{"formula": "La9In3N2 (lanthanum indium nitride)", "sg": "P-3m1", "case": "Pb dopant on an In site (site 2 of 2), 1 in 6", "xc": "mBEEF", "density of states within about 0.4 eV of the Fermi energy [states/eV per atom]": 0.855}
{"formula": "Nb8Ir", "sg": "Fmmm", "case": "(001) surface, 13.7 Å film", "xc": "DFT-LDA", "theoretical energy gap [eV]": 0.00}
{"formula": "BaCu2S2", "sg": "I4/mmm", "case": "La substituting for Ba, 1 in 5", "xc": "GGA-PBEsol", "remark": "doubtful", "net spin magnetisation per cell [μB]": 0.406, "largest on-site spin moment [μB]": 0.096}
{"formula": "CaPtAl intermetallic", "case": "film with its surfaces parallel to the (100) planes, about 7 Å thick", "xc": "r²SCAN", "vacuum work function [eV]": 4.22}
{"formula": "Y2CuTe (yttrium copper telluride)", "sg": "Cmcm", "case": "(010) surface plane, 11.2 Å film", "xc": "HSE", "theoretical energy gap [eV]": 0.00}
{"formula": "Mn4C (manganese carbide)", "sg": "Pm-3m", "case": "neutral Mn monovacancy (12-fold site), 40-atom cell", "xc": "PBEsol+DMFT", "max. long-lived d moment (PM state) [μB]": 3.797, "instantaneous d-shell moment (maximum over sites) [μB]": 3.917}
{"formula": "Ba2Na2SeSF2", "sg": "Imma", "xc": "PET-MAD-S 1.6 (machine-learned potential)", "shear sound speed (polycrystalline) [km/s]": 2.311, "Debye temperature from elastic wave velocities [K]": 267.3}
{"formula": "FeCu2Al4 intermetallic", "sg": "I4/mmm", "xc": "DFT-LDA", "remark": "doubtful: it includes the strain energy of another functional's geometry", "formation energy per atom [eV atom⁻¹]": -0.30}
{"formula": "MgAu2Bi intermetallic", "sg": "P4/mmm", "xc": "PET-OMat-S (machine-learned potential)", "polycrystalline shear modulus in the Voigt-Reuss-Hill approximation [GPa]": 15.40, "VRH-averaged elastic modulus E [GPa]": 43.42, "elastic modulus C11 [GPa]": 83.78, "elastic modulus C12 [GPa]": 77.66, "elastic modulus C13 [GPa]": 72.31, "elastic modulus C33 [GPa]": 113.0}
{"formula": "Hf4TaSe5Te5", "sg": "P3m1", "case": "neutral Hf monovacancy (site 2 of 4), 45-atom cell", "xc": "rVV10", "remark": "doubtful: the cell's symmetry or starting geometry may have kept it from a lower structure", "density of states within about 0.4 eV of the Fermi energy [states/eV per atom]": 0.326}
{"formula": "La2Al2Se (lanthanum aluminum selenide)", "sg": "R-3m", "case": "(10-11) surface plane, 14.9 Å film", "xc": "r²SCAN", "vacuum work function [eV]": 2.67}
{"formula": "Ti2CrIr intermetallic", "sg": "P4/mmm", "xc": "r2SCAN+rVV10", "remark": "doubtful: a missing or small moment may come from starting with too little spin, or none", "density of states within about 0.4 eV of the Fermi energy [states/eV per atom]": 0.815}
{"formula": "La6Ru6Zn2Cd intermetallic", "sg": "Immm", "xc": "r²SCAN", "formation energy per atom [eV atom⁻¹]": -0.26}
{"formula": "Sc2FeRh5B2 (scandium iron rhodium boride)", "sg": "P4/mbm", "xc": "r²SCAN", "density of states within about 0.4 eV of the Fermi energy [states/eV per atom]": 0.347, "degree of spin polarisation around EF [%]": -14.37, "largest on-site spin moment [μB]": 3.398}
{"formula": "FrLi2As (francium lithium arsenide)", "sg": "Pmmn", "xc": "HISS", "theoretical minimum direct band gap [eV]": 1.165}
{"formula": "HfZrV4", "sg": "F-43m", "xc": "GGA-PBEsol", "density of states within about 0.4 eV of the Fermi energy [states/eV per atom]": 1.856}
{"formula": "MgTaRu2 intermetallic", "sg": "Fm-3m", "xc": "LAK", "density of states within about 0.4 eV of the Fermi energy [states/eV per atom]": 0.718}
{"formula": "La2PTe", "sg": "R3m", "case": "(11-20) surface, 8.5 Å film", "xc": "BEEF-vdW", "density of states within about 0.2 eV of the Fermi energy [states/eV per atom]": 0.628}
{"formula": "Sn4GeSe10", "sg": "C2/m", "xc": "rVV10", "density of states within about 0.4 eV of the Fermi energy [states/eV per atom]": 0.313, "polycrystalline shear modulus in the Voigt-Reuss-Hill approximation [GPa]": 15.59, "VRH-averaged elastic modulus E [GPa]": 40.79, "Voigt-Reuss-Hill Poisson ratio ν_VRH": 0.308}
{"formula": "Ta2W2S3Se5", "sg": "Pm", "xc": "TM", "density of states within about 0.4 eV of the Fermi energy [states/eV per atom]": 0.371}
{"formula": "Cd2HgZnS4 (cadmium mercury zinc sulfide)", "sg": "I-4", "case": "neutral Zn-on-Hg antisite defect, 32-atom cell, from the pure elements", "xc": "PET-OMat-S (machine-learned potential)", "E_form [eV]": -1.28}
{"formula": "IrCoCuAl intermetallic", "case": "film with its surfaces parallel to the (110) planes, about 8 Å thick, with Ni for the outermost Al", "xc": "HSE", "density of states within about 0.2 eV of the Fermi energy [states/eV per atom]": 0.304, "degree of spin polarisation around EF [%]": -14.56, "largest on-site spin moment [μB]": 2.213}
{"formula": "θ-TaN", "sg": "P-6m2", "case": "H substituting for N, 25% H", "xc": "r²SCAN", "density of states within about 0.4 eV of the Fermi energy [states/eV per atom]": 0.307}
{"formula": "gray As", "sg": "R-3m", "case": "freestanding sheet, 1 layer", "xc": "DFT-LDA", "cleaving energy [J/m²]": 0.52}